Simulation summary

* CsCl-type LuPd, based on the r2SCAN crystal structure: RPA E_coh 4.75 eV/atom
* intermetallic TaPt3 (P2_1/m): r2SCAN+rVV10 E_coh 7.45 eV/atom
* Bi6Cu3S10I (Pnma): r2SCAN meta-GGA E_coh 3.18 eV/atom
* blue gold (AuIn2): r2SCAN+rVV10 E_coh 3.33 eV/atom
* V5Si3 (I4/mcm): r2SCAN meta-GGA E_coh 5.28 eV/atom
* Ruddlesden-Popper Sr2TiO4 (I4/mmm), based on the r2SCAN crystal structure: diffusion Monte Carlo E_coh 5.92 eV/atom
* 1T-ZrS2, using the r2SCAN-rVV10 relaxed structure: RPA E_coh 5.53 eV/atom; vs measured: cohesive energy = 5.98 eV per atom (heats of formation)
* Cs3Bi2I6Cl3 (P-3m1): r2SCAN meta-GGA E_coh 2.58 eV/atom
* WOF4 (P-1), on the r2SCAN+rVV10 structure: RPA E_coh 4.85 eV/atom
* Ga2SnGeS6 (Fdd2): r2SCAN meta-GGA E_coh 3.62 eV/atom
* antifluorite K2S: r2SCAN meta-GGA E_coh 2.81 eV/atom; vs measured: cohesive energy = 199.9 kcal/mol, or 2.89 eV per atom (experimental atomization energy per formula unit)
* cubic perovskite KMgF3: r2SCAN meta-GGA E_coh 4.61 eV/atom
* fluorite-type SrCl2 (Fm-3m), using the r2SCAN-rVV10 relaxed structure: AFQMC E_coh 4.34 eV/atom; vs measured: cohesive energy = 295.2 kcal/mol
* spinel CoCr2O4 (Fd-3m): r2SCAN meta-GGA E_coh 5.41 eV/atom
* cubic Laves phase HfV2: r2SCAN meta-GGA E_coh 5.21 eV/atom
* tetradymite-type Sb2Te2Se (R-3m): r2SCAN meta-GGA E_coh 2.62 eV/atom